IrAuZn2 (space group P4/mmm), Au-197 Mossbauer data / r²SCAN / quadrupole splitting (QS) at the Au site: -2.15 mm/s / gold electric field gradient (V_zz): -20.2 ×10²¹ V/m² / (V_xx − V_yy)/V_zz at the Au site: 0.00
Ba8IrAgAu2 (space group P2/m), Au-197 Mossbauer data / r²SCAN / quadrupole splitting (QS) at the Au site: 0.75 mm/s / gold electric field gradient (V_zz): 6.89 ×10²¹ V/m² / (V_xx − V_yy)/V_zz at the Au site: 0.43
BaMgAu2Al (space group I-4m2), Au-197 Mossbauer data / r²SCAN / quadrupole splitting (QS) at the Au site: 1.94 mm/s / gold electric field gradient (V_zz): 18.0 ×10²¹ V/m² / (V_xx − V_yy)/V_zz at the Au site: 0.31
LaIrGaN (space group P4/nmm), Ir-193 Mossbauer data / r²SCAN / quadrupole splitting (QS) at the Ir site: 3.22 mm/s / iridium electric field gradient (V_zz): 20.9 ×10²¹ V/m² / (V_xx − V_yy)/V_zz at the Ir site: 0.00
BiIrI6 (space group C2), Ir-193 Mossbauer data / r²SCAN+rVV10 / quadrupole splitting (QS) at the Ir site: -0.42 mm/s / iridium electric field gradient (V_zz): -2.38 ×10²¹ V/m² / (V_xx − V_yy)/V_zz at the Ir site: 0.96
ScNiIrSi3 (space group I4/mmm), Ir-193 Mossbauer data / r²SCAN / quadrupole splitting (QS) at the Ir site: 3.14 mm/s / iridium electric field gradient (V_zz): 20.4 ×10²¹ V/m² / (V_xx − V_yy)/V_zz at the Ir site: 0.00
MnPdAuZn (space group I-4m2), 197Au Mössbauer spectrum / r²SCAN / quadrupole splitting (QS) at the Au site: 0.47 mm/s / gold electric field gradient (V_zz): 4.41 ×10²¹ V/m² / (V_xx − V_yy)/V_zz at the Au site: 0.00
K2Au (space group I4/mcm), Au-197 Mossbauer data / r²SCAN / quadrupole splitting (QS) at the Au site: -0.01 mm/s / gold electric field gradient (V_zz): -0.066 ×10²¹ V/m² / (V_xx − V_yy)/V_zz at the Au site: 0.00
Sc6Rh5Ir (space group Cmmm), Ir-193 Mossbauer data / r²SCAN / quadrupole splitting (QS) at the Ir site: -0.06 mm/s / iridium electric field gradient (V_zz): -0.39 ×10²¹ V/m² / (V_xx − V_yy)/V_zz at the Ir site: 0.04
Ni4Au2Sn7 (space group C2/m), Au-197 Mossbauer data / r²SCAN / quadrupole splitting (QS) at the Au site: -2.64 mm/s / gold electric field gradient (V_zz): -22.0 ×10²¹ V/m² / (V_xx − V_yy)/V_zz at the Au site: 0.92
YRu2IrB (space group P4/mmm), Ir-193 Mossbauer data / r²SCAN / quadrupole splitting (QS) at the Ir site: -3.78 mm/s / iridium electric field gradient (V_zz): -24.5 ×10²¹ V/m² / (V_xx − V_yy)/V_zz at the Ir site: 0.00
CsFeIrO6 (space group P312), Ir-193 Mossbauer data / r²SCAN / quadrupole splitting (QS) at the Ir site: -7.02 mm/s / iridium electric field gradient (V_zz): -45.5 ×10²¹ V/m² / (V_xx − V_yy)/V_zz at the Ir site: 0.00
Ni2IrPdAl4 (space group R-3m), Ir-193 Mossbauer data / r²SCAN / quadrupole splitting (QS) at the Ir site: -0.26 mm/s / iridium electric field gradient (V_zz): -1.69 ×10²¹ V/m² / (V_xx − V_yy)/V_zz at the Ir site: 0.00
La4AuGe (space group Pnma), Au-197 Mossbauer data / r²SCAN / quadrupole splitting (QS) at the Au site: 1.59 mm/s / gold electric field gradient (V_zz): 15.0 ×10²¹ V/m² / (V_xx − V_yy)/V_zz at the Au site: 0.12
CoIr2Te6 (space group C2/m), 193Ir Mössbauer spectrum / r²SCAN / quadrupole splitting (QS) at the Ir site: 1.66 mm/s / iridium electric field gradient (V_zz): 9.41 ×10²¹ V/m² / (V_xx − V_yy)/V_zz at the Ir site: 0.97
La4Pt3Au (space group Pmm2), Au-197 Mossbauer data / r²SCAN / quadrupole splitting (QS) at the Au site: 2.00 mm/s / gold electric field gradient (V_zz): 18.8 ×10²¹ V/m² / (V_xx − V_yy)/V_zz at the Au site: 0.01
HfPd6Au (space group P4/mmm), Au-197 Mossbauer data / r²SCAN / quadrupole splitting (QS) at the Au site: 0.18 mm/s / gold electric field gradient (V_zz): 1.69 ×10²¹ V/m² / (V_xx − V_yy)/V_zz at the Au site: 0.00
double perovskite Sr2CeIrO6, Ir-193 Mossbauer data / r²SCAN / quadrupole splitting (QS) at the Ir site: -3.84 mm/s / iridium electric field gradient (V_zz): -24.9 ×10²¹ V/m² / (V_xx − V_yy)/V_zz at the Ir site: 0.09
Ba7CaIr2O12 (space group R32), 193Ir Mössbauer spectrum / r²SCAN / quadrupole splitting (QS) at the Ir site: -4.45 mm/s / iridium electric field gradient (V_zz): -28.3 ×10²¹ V/m² / (V_xx − V_yy)/V_zz at the Ir site: 0.35
Sr3AuGa3Ge2 (space group P-62m), Au-197 Mossbauer data / r²SCAN / quadrupole splitting (QS) at the Au site: -0.59 mm/s / gold electric field gradient (V_zz): -5.53 ×10²¹ V/m² / (V_xx − V_yy)/V_zz at the Au site: 0.00
Nb2IrSi2 (space group C2/m), Ir-193 Mossbauer data / r²SCAN / quadrupole splitting (QS) at the Ir site: 1.91 mm/s / iridium electric field gradient (V_zz): 11.5 ×10²¹ V/m² / (V_xx − V_yy)/V_zz at the Ir site: 0.71
CaIrBi2 (space group P4/nmm), Ir-193 Mossbauer data / r²SCAN+rVV10 / quadrupole splitting (QS) at the Ir site: -0.98 mm/s / iridium electric field gradient (V_zz): -6.34 ×10²¹ V/m² / (V_xx − V_yy)/V_zz at the Ir site: 0.00
PdAuO2 (space group P6_3/mmc), Au-197 Mossbauer data / r²SCAN / quadrupole splitting (QS) at the Au site: -2.87 mm/s / gold electric field gradient (V_zz): -27.0 ×10²¹ V/m² / (V_xx − V_yy)/V_zz at the Au site: 0.00
LiIrF6 (space group R-3), Ir-193 Mossbauer data / r²SCAN / quadrupole splitting (QS) at the Ir site: 7.01 mm/s / iridium electric field gradient (V_zz): 45.4 ×10²¹ V/m² / (V_xx − V_yy)/V_zz at the Ir site: 0.10